According to PBEsol, the point defect Ni_Fe in FeAlGe (P4₂/mmc) (1/8 substitution) has an energy of substitution of -0.2 eV. At the r2SCAN+rVV10 level, CaPb₃Mo₂O₁₀ (Pmm2) (remark: doubtful) shows a conduction-band effective mass of 3.38 m0. According to r2SCAN+SOC, the point defect Ta_Ti (site 2 of 2) in Ti₃VC₃ (Cmcm) (1/12 substitution) has an electronic DOS in a window of about ±0.4 eV centered on the Fermi energy of 0.407 states/eV per atom. At the PET-OMAD-S (machine-learned potential) level, Ta₂MoZn₂ (P4/mbm) shows a V/N of 15 Å³/atom.